Calculated properties

## amorphous SiO2 with 4.1 OH per nm², H2O adsorbed on a full inhibitor layer of acetic acid (bound by AcOH + OH* → C2H3O2* + H2O; 3.4 per nm²), 1.45 nm² cell
r²SCAN+rVV10 results
remark: one patch of a glass that a learned potential made; the slab has a lower form
adsorption-induced change in cell dipole moment, positive with the positive end outward: -0.17 e Å
zero-point energy (ZPE) contribution to the adsorption energy: 0.11 eV
entropy change on adsorption (harmonic approximation, 250 °C, 1 bar): -145 J/(mol K)

## bare TiN(100), butyl(dimethylamino)dimethylsilane adsorbed, 1.16 nm² cell
r²SCAN+rVV10 results
remark: crowded by its periodic images
adsorption-induced change in cell dipole moment, positive with the positive end outward: 0.48 e Å
work function change ΔΦ on adsorption: -0.77 eV
zero-point energy (ZPE) contribution to the adsorption energy: 0.04 eV
entropy change on adsorption (harmonic approximation, 250 °C, 1 bar): -238 J/(mol K)

## a-Si3N4 with an areal density of 4.3 per nm² for NH2 and 4.3 per nm² for NH, benzoic acid adsorbed, supercell area of 1.16 nm²
r²SCAN+rVV10 results
remark: one patch of a glass that a learned potential made; the slab has a lower form
adsorption-induced change in cell dipole moment, positive with the positive end outward: -0.19 e Å
zero-point energy (ZPE) contribution to the adsorption energy: 0.00 eV
entropy change on adsorption (harmonic approximation, 250 °C, 1 bar): -195 J/(mol K)

## amorphous Al2O3 surface bearing 7.2 OH groups per nm², GeCl4 adsorbed, supercell area of 1.11 nm²
r²SCAN+rVV10 results
remark: includes a surface proton's move; one patch of a glass that a learned potential made; the slab has a lower form
adsorption-induced change in cell dipole moment, positive with the positive end outward: -0.41 e Å
zero-point energy (ZPE) contribution to the adsorption energy: 0.07 eV
entropy change on adsorption (harmonic approximation, 250 °C, 1 bar): -175 J/(mol K)

## clean Ru(0001), H2 adsorbed on a full inhibitor layer of acetylacetone (enol) (bound by Hacac → C5H7O2* + ½ H2; 2.5 per nm²), supercell area of 1.57 nm²
r²SCAN+rVV10 results
remark: the adsorbed molecule has a nearly broken bond
adsorption-induced change in cell dipole moment, positive with the positive end outward: 0.01 e Å
work function change ΔΦ on adsorption: -0.02 eV
zero-point energy (ZPE) contribution to the adsorption energy: 0.11 eV
entropy change on adsorption (harmonic approximation, 250 °C, 1 bar): -116 J/(mol K)

## clean Mo(110), hexafluoroacetylacetone (enol) adsorbed, supercell area of 1.12 nm²
r²SCAN+rVV10 results
adsorption-induced change in cell dipole moment, positive with the positive end outward: 0.05 e Å
work function change ΔΦ on adsorption: -0.12 eV
zero-point energy (ZPE) contribution to the adsorption energy: -0.05 eV
entropy change on adsorption (harmonic approximation, 250 °C, 1 bar): -220 J/(mol K)

## clean Cu(100), tetrakis(ethylmethylamido)hafnium adsorbed, supercell area of 1.01 nm²
r²SCAN+rVV10 results
remark: crowded by its periodic images
adsorption-induced change in cell dipole moment, positive with the positive end outward: 0.80 e Å
work function change ΔΦ on adsorption: -1.47 eV
zero-point energy (ZPE) contribution to the adsorption energy: 0.04 eV
entropy change on adsorption (harmonic approximation, 250 °C, 1 bar): -285 J/(mol K)

## amorphous HfO2 with 6.7 OH per nm², methoxo(methyl)bis(methylcyclopentadienyl)hafnium adsorbed, 1.19 nm² cell
r²SCAN+rVV10 results
remark: one patch of a glass that a learned potential made
adsorption-induced change in cell dipole moment, positive with the positive end outward: 0.08 e Å
zero-point energy (ZPE) contribution to the adsorption energy: 0.03 eV
entropy change on adsorption (harmonic approximation, 250 °C, 1 bar): -220 J/(mol K)